First-principles data

According to transition-state theory on HSE06-D3(BJ)//r²SCAN+rVV10, the reaction O-[C3H9Si]* + HfCp(OMe)3 → O-Hf(C5H5)(OMe)2* + [C3H9Si]OMe (HfCp(OMe)3 = (cyclopentadienyl)trimethoxohafnium) at a full inhibitor layer of (dimethylamino)trimethylsilane (bound by SiMe3(NMe2) + H* → SiC3H9* + C2H7N; 2.5 per nm²), less one molecule per cell, on amorphous HfO$_{2}$ surface bearing 6.7 OH groups per nm² (cell footprint 1.19 nm², gas pressure set to 10 Pa) (remark: not checked against measurements; from a constrained structure, not a true saddle; one patch of a glass that a learned potential made; with estimated vibrations) has a log10(net TOF / s⁻¹) at 150 °C, without competing reactions of -4.1, a log10(net TOF / s⁻¹) at 250 °C, without competing reactions of -4.1 and a log10(net TOF / s⁻¹) at 350 °C, without competing reactions of -4.4.